DFT results

tetragonal BaZnGa2In (I-4m2) was studied in PET-MAD-S 1.6 (machine-learned potential), where its bulk modulus B equals 48 GPa.
tetragonal KMgAsO4 (I-4) was studied in SevenNet-0 (machine-learned potential), where its bulk modulus B equals 39 GPa.
Within PET-OMat-S (machine-learned potential), orthorhombic TaNb5P6 (Amm2) is found to have a bulk modulus B of 188 GPa.
Hf3AuCu2Zn3 (P-62m) was studied in MACE-MPA-0 (machine-learned potential) (remark: doubtful: it relaxed to a cell whose proportions differ from the given one's by over 8%), where its bulk modulus B equals 123 GPa.
tetragonal Ag6CdGa (P4/mmm) (in the unit cell of Ag6ZnGa) was studied in GGA-PBEsol, where its bulk modulus B equals 137 GPa.
tetragonal VFe6Ir (P4/mmm) was studied in SevenNet-0 (machine-learned potential), where its bulk modulus B equals 192 GPa.
rhombohedral Ni2CuSn4 (R-3m) was studied in PET-OMat-S (machine-learned potential), where its bulk modulus B equals 86 GPa.
Within GGA-PBEsol, orthorhombic Ag7Cu (Cmmm) is found to have a bulk modulus B of 123 GPa.
Within PET-OMAD-S (machine-learned potential), trigonal Pb2Cd3SnTe6 (P3m1) is found to have a bulk modulus B of 46 GPa.
Within PET-OMat-S (machine-learned potential), cubic Pd7Pb (Fm-3m) (in the unit cell of Ag7Pb) is found to have a bulk modulus B of 53 GPa.
Within r²SCAN, trigonal MoCr3Al2C2 (P3m1) is found to have a bulk modulus B of 205 GPa.
Within GGA-PBEsol, tetragonal Sc2LiCu2 (I4/mmm) (in the unit cell of Sc2PtCu2) is found to have a bulk modulus B of 86 GPa.
Within PET-MAD-S 1.6 (machine-learned potential), AgCuAl2S4 (I-42m) is found to have a bulk modulus B of 76 GPa.
TaNb2W4Mo (R-3m) was studied in MACE-MPA-0 (machine-learned potential), where its bulk modulus B equals 299 GPa.
tetragonal La5Ag4Sn (P4/mmm) was studied in PET-OMAD-S (machine-learned potential) (remark: doubtful: it relaxed to a cell whose proportions differ from the given one's by over 8%), where its bulk modulus B equals 54 GPa.
orthorhombic SrZn2O3 (Immm) was studied in GGA-PBEsol, where its bulk modulus B equals 130 GPa.
tetragonal Pd3NiAu2 (P4/mmm) was studied in GGA-PBEsol, where its bulk modulus B equals 195 GPa.
Within MACE-MPA-0 (machine-learned potential), ScGe3 (Cmcm) is found to have a bulk modulus B of 74 GPa.
Within SevenNet-0 (machine-learned potential), Fe2GaC (P63/mmc) (remark: not the ground state) is found to have a bulk modulus B of 137 GPa.
cubic Cu7Cd (Fm-3m) was studied in r²SCAN, where its bulk modulus B equals 143 GPa.
triclinic ordered Cd0.25Hg0.25Zn0.5S (P1) was studied in PET-OMat-S (machine-learned potential), where its bulk modulus B equals 59 GPa.
Within rVV10, trigonal ordered In0.875Ga0.125Se0.625S0.375 (P3m1) is found to have a bulk modulus B of 29 GPa.
Within SCAN, cubic LiCaH3 (Pm-3m) is found to have a bulk modulus B of 51 GPa.
Within r²SCAN, anticotunnite lithium sulfide is found to have a bulk modulus B of 42 GPa. Measurements on it find a bulk modulus of 137 GPa (anti-PbCl2 type).
Within MACE-MPA-0 (machine-learned potential), tetragonal MnLi3Zn4 (P4/mmm) is found to have a bulk modulus B of 42 GPa.
Within r²SCAN, tetragonal Pd2AuSn (P4/mmm) is found to have a bulk modulus B of 154 GPa.
Within r²SCAN, hexagonal VPtAl (P63/mmc) is found to have a bulk modulus B of 163 GPa.
Within SevenNet-0 (machine-learned potential), TiNbMn2 (P4/mmm) is found to have a bulk modulus B of 218 GPa.
Within r²SCAN, trigonal Na2PdNiH6 (P-3m1) is found to have a bulk modulus B of 37 GPa.
Within HISS, SrCd2Au2Al2 (R-3m) is found to have a bulk modulus B of 64 GPa.
Within GGA-PBEsol, monoclinic ordered InGa0.5Al0.5O3 (Cm) is found to have a bulk modulus B of 125 GPa.
Within PET-OMat-S (machine-learned potential), tetragonal Ta7Fe (I4/mmm) is found to have a bulk modulus B of 193 GPa.